Calculated properties

With PBEsol, we obtain for a sheet of In8Te4SeS3 an E_form of -0.35 eV/atom. Calculations on As3Ga4Sb in P-43m, No. 215 with PBE yield an E_form of -0.28 eV/atom. Calculations on GeNi4Si2SnTi4 in Pm, No. 6 with r²SCAN (remark: doubtful: it includes the strain energy of another functional's geometry) yield an E_form of -0.67 eV/atom. Calculations on SSnTe in P3m1, No. 156 with r2SCAN+D3(BJ) (remark: doubtful: it includes the strain energy of another functional's geometry) yield an E_form of -0.27 eV/atom. With r2SCAN+D3(BJ), we obtain for AlGaP2 in Pmc21, No. 26 (remark: doubtful: it includes the strain energy of another functional's geometry) an E_form of -0.61 eV/atom. With MACE-MPA-0 (machine-learned potential), we obtain for Ba2Ca2HfO12Ti3 in P-4, No. 81 an E_form of -3.28 eV/atom. Calculations on Zr3TaC4 in Pm-3m with LDA (remark: doubtful: it includes the strain energy of another functional's geometry) yield an E_form of -0.87 eV/atom. Calculations on TiPtGe2 in Pmn21 with PET-MAD-S 1.6 (machine-learned potential) yield an E_form of -0.48 eV/atom. Calculations on Ge2Nb4SiSn3 in Imm2, No. 44 with SCAN (remark: doubtful: it includes the strain energy of another functional's geometry) yield an E_form of 0.05 eV/atom. Calculations on a sheet of GeSe6Sn2 in C2/m, No. 12 (1 layer) with r2SCAN+D3(BJ) (remark: doubtful: it includes the strain energy of another functional's geometry) yield an E_form of -0.26 eV/atom. Calculations on BaGeSi in I41md, No. 109 with r²SCAN (remark: doubtful: it includes the strain energy of another functional's geometry) yield an E_form of -0.44 eV/atom. Calculations on InGaAl3Sb5 in Cm with PET-MAD-S 1.6 (machine-learned potential) yield an E_form of -0.25 eV/atom. Calculations on Cd2O4Sn in Pbam, No. 55 with PBE yield an E_form of -1.31 eV/atom. With MACE-MPA-0 (machine-learned potential), we obtain for Ni2SeTe in R3m (remark: doubtful: it includes the strain energy of another functional's geometry) an E_form of -0.22 eV/atom. With RPBE, we obtain for AgCo in P-6m2, No. 187 (remark: doubtful: it includes the strain energy of another functional's geometry) an E_form of 0.43 eV/atom. Calculations on Ca2Ir2SO5 in Cm with SevenNet-l3i5 (machine-learned potential) yield an E_form of -1.44 eV/atom. With r²SCAN, we obtain for Ba2InSe5Y in Cmc21, No. 36 an E_form of -1.93 eV/atom. Calculations on AlAsGaIn2P3 in P1, No. 1 with PBEsol yield an E_form of -0.31 eV/atom. With LDA, we obtain for GaRu3 in P63/mmc, No. 194 (remark: doubtful: it includes the strain energy of another functional's geometry) an E_form of 0.08 eV/atom. Calculations on Cd4MgO8Zn3 in Pm, No. 6 with r²SCAN yield an E_form of -1.57 eV/atom. Calculations on Hf2Ta3C5 in R-3m with PBEsol yield an E_form of -0.85 eV/atom. With PBEsol, we obtain for B2C3Th3 in P2/m, No. 10 an E_form of -0.44 eV/atom. Calculations on Al2AsGaP2 in Cm, No. 8 with LAK (remark: doubtful: it includes the strain energy of another functional's geometry) yield an E_form of -0.64 eV/atom. Calculations on BaMnGe in P4/nmm with SevenNet-l3i5 (machine-learned potential) (remark: doubtful: it relaxed to a cell whose proportions differ from the given one's by over 8%) yield an E_form of -0.36 eV/atom.